| Formula | Symmetry | System | Functional | Remark | Result |
|---|---|---|---|---|---|
| intermetallic LaIr3Ni2 | P6/mmm, no. 191 | - | r²SCAN | - | unit-cell parameter a 5.275 angstrom; c-axis length 4.035 angstrom |
| InGa2AlAs4 | Amm2 | Zn substituting for Al, 1 in 4 | r²SCAN+D3(BJ) | - | substitution energy 1.11 eV |
| tantalum tin oxide (Ta2SnO6) | C2/m, no. 12 | (110) facet, 3.5 Å film | PBEsol | doubtful: the cell's symmetry or starting geometry may have kept it from a lower structure | surface energy σ 0.65 J m⁻² |
| titanium vanadium oxide (TiVO4) | I41md, no. 109 | - | r²SCAN-L | - | DOS near E_F (about ±0.4 eV) 0.306 states/eV per atom; degree of spin polarisation around E_F 98.39 %; maximum spin magnetic moment on a single atom 1.015 μB |
| lead vanadium oxide (PbVO3) | P4mm, no. 99 | - | TPSS | - | DOS near E_F (about ±0.4 eV) 0.202 states/eV per atom; degree of spin polarisation around E_F 94.41 %; maximum spin magnetic moment on a single atom 0.954 μB |
| gallium selenide (Ga2Se3) | I41md, no. 109 | - | HSE06 | - | unit-cell parameter a 7.125 angstrom; c-axis length 11.18 angstrom; density ρ 4.406 g/cm^3; mean nearest-neighbour distance 2.383 angstrom; average bond length from Ga to its 4 closest atoms 2.431 angstrom |
| intermetallic AuCu2Zn | P4/mmm, no. 123 | neutral Cu monovacancy (V(Cu)), 32-atom cell | r²SCAN | - | DOS near E_F (about ±0.4 eV) 0.288 states/eV per atom |
| intermetallic Mg2InBi(100) surface | Pmmn, no. 59 | 13.3 Å film | r²SCAN+D4+SOC | doubtful: the cells may differ in a second way, such as a distortion that only some of them made, so their differences needn't come from the stated change | DOS near E_F (about ±0.2 eV) 0.408 states/eV per atom |
| LaNiSiN | P4/nmm, no. 129 | neutral Si-on-Ni antisite defect (Si(Ni)), 32-atom cell | HSE06 | - | DOS near E_F (about ±0.4 eV) 0.258 states/eV per atom |
| intermetallic AgPd5Al9 | R3, no. 146 | - | EAM (force field) | - | maximum zone-centre phonon frequency ω_max of the modelled cell 298.1 1/cm; enthalpy of mixing ΔH_mix from the P-3m1 end members Ag2Al3 and Pd2Al3 2.206 meV per atom |
| chalcopyrite CuInSe2 | I-42d | Ni substituting for Cu, 1 in 8 | GAM | - | net spin magnetization integrated over the cell 1.075 μB; maximum spin magnetic moment on a single atom 0.747 μB |
| LaScGeO5 | C2/c, no. 15 | substitutional Zr on the La site (Zr(La)), 1 in 4 | PBEsol | - | net spin magnetization integrated over the cell 0.934 μB; maximum spin magnetic moment on a single atom 0.361 μB |
| Ga7BAs4Sb4 | Amm2, no. 38 | - | PBEsol | - | E_form -0.11 eV/atom |
| Ca3SnPb2Hg3O6Cl6 | Cm, no. 8 | - | PBEsol | - | static ε_r 15.4 |
| intermetallic Sc6Ag5Cu | Immm, no. 71 | neutral Sc monovacancy (V(Sc)) (next to 6 Ag, 2 Cu and 6 Sc), 24-atom cell, from the pure elements | r²SCAN | - | E_f 1.49 eV |
| intermetallic Ca2AgGa3Al4 | C222, no. 21 | substitutional Hg on the Ga site (Hg(Ga)) (4-fold site), 1 in 9 | PET-OMAD-S (machine-learned potential) | - | substitution energy 0.10 eV |